DFT results

Within LDA, TiAs [P-6m2] ((0001)-plane biaxial strain: -3%) is found to have a density of states N(E) averaged over approximately E_F ± 0.2 eV of 1.199 states/eV per atom, a mean Fermi velocity ⟨v_F⟩ of 2.313 10⁵ m/s, a spin polarisation of the electronic states near the Fermi level of -14.75 %, a largest atomic spin magnetic moment of 0.456 Bohr magnetons, an E(ε) − E(0) of 15.30 meV atom⁻¹ and a mean in-plane stress (negative in compression) of -4.603 GPa.
CuAu-ordered GaAlAs2 [P-4m2] (-1.5% biaxial strain in the (100) plane) was studied in HSE, where its calculated band-gap energy equals 1.75 eV.
Within HSE, PdLaSi [P-6m2] (uniaxially strained by +2.4% along [1-100], zero transverse strain) is found to have a lowest zone-centre optic mode frequency (negative when imaginary) of 99.03 cm^-1.
Within LDA, ScInGaAl [Pmmm] is found to have a density of states N(E) averaged over approximately E_F ± 0.2 eV of 0.442 states/eV per atom.
Mo3Ir [Pm-3n] was studied in r2SCAN-L, where its formation energy from the elements equals -0.08 eV/atom.
Within r2SCAN+rVV10, MoWTaHf [Pm] is found to have a density of states N(E) averaged over approximately E_F ± 0.2 eV of 0.913 states/eV per atom and a mean Fermi velocity ⟨v_F⟩ of 4.460 10⁵ m/s.
Within HSE, BiSnIn2Pd [P3m1] (remark: without LO-TO splitting) is found to have an ω_max(Γ) of 150 cm^-1.
Within r²SCAN, BeLi2SiSe4 [I-4] (remark: without LO-TO splitting) is found to have an ω_max(Γ) of 480 cm^-1.
Ga2In3PAs4 [Imm2] was studied in HSE, where its CBM effective mass equals 0.04 m₀.
Zn3Co6SiGe2 [Cmmm] was studied in GGA-PBEsol (remark: doubtful: it relaxed to a cell whose proportions differ from the given one's by over 8%), where its bulk modulus equals 200 GPa.
SrPbCdO2Br2 [Cm] was studied in r2SCAN+rVV10, where its CBM effective mass equals 0.74 m₀.
Within OFR2, Al3Zn2Mg [Cmmm] is found to have a formation energy from the elements of 0.03 eV/atom.